Calculated properties

At the PET-MAD-S 1.6 (machine-learned potential) level, the (110) surface of tetragonal VAl (P4/mmm, #123) (d_slab = 7.6 Å) shows a surface formation energy of 1.92 J m⁻².
According to PBEsol, a neutral Mo vacancy (site 1 of 3) in WMo3SeTe7 (P3m1) (36-atom cell) has a M_tot per cell of 0.000 Bohr magnetons and a largest local magnetic moment (spin contribution) of 0.000 Bohr magnetons.